Calculated properties

Lu on the La site in FeRuLaP$_{2}$ [#119] (1 in 5) was studied in PBEsol, where its substitution energy equals 0.56 eV.

Si on the Ga site (next to 2 As and 2 Sb) in Ga$_{4}$AsSb$_{3}$ [#115] (1 in 16) was studied in r²SCAN+rVV10, where its calculated HOMO-LUMO energy gap ΔE$_{HL}$ equals 0.000 eV.

Pd$_{4}$Pt$_{5}$Ru [#123] was studied in PBEsol, where its volume equals 14.6 Å3/atom.

Within HSE06, the (010) AuScBaS$_{3}$ surface [#11] (9.8 Å film) is found to have a mean distance to the closest neighbouring atom of 2.530 Å, an extent of the slab's atomic coordinates along the surface normal of 10.19 Å and a shortest interatomic distance of 2.337 Å.

Sb on the S site in Ag$_{2}$SO$_{3}$ (silver sulfite) [#14] (1 in 8) was studied in PBEsol (remark: doubtful: the moment doesn't fit the electron count, so bands are partly filled on this k-mesh), where its net μ$_{spin}$ per cell equals 0.602 Bohr magnetons and its largest local spin magnetic moment μ$_{spin}$ equals 0.070 Bohr magnetons.

Within LDA, the (10-11) surface of LaY4Al2 [R-3m] (13.5 Å film) (remark: doubtful: it includes the strain energy of another functional's geometry) is found to have a surface energy γ of 1.20 J/m2.

the (001) TiHf$_{2}$O$_{6}$ surface [#136] (14.0 Å film) was studied in LDA, where its VBM depth below vacuum equals 4.97 eV.

The (100) surface of TaPd2 [Immm] (7.1 Å film) was studied in PBEsol, where its electronic DOS in a window of about ±0.2 eV centered on the Fermi energy equals 0.794 states/eV per atom.